Calculated properties

We ran MACE-MPA-0 (machine-learned potential) on NiIn₃ [P4/mmm] (remark: without LO-TO splitting) and found that its top optical phonon is 134 cm⁻¹. We ran PET-OMat-S (machine-learned potential) on GaAlAsSb [R3m] (remark: without LO-TO splitting) and found that its top optical phonon is 353 cm⁻¹. We ran PBE on L12 Ni₃Ge [Pm3̄m] (at the lattice parameters of Ni₃Si) (remark: without LO-TO splitting) and found that its top optical phonon is 319 cm⁻¹. We ran PET-OMAD-S (machine-learned potential) on GaVCGe [R3m] (remark: without LO-TO splitting) and found that its top optical phonon is 603 cm⁻¹.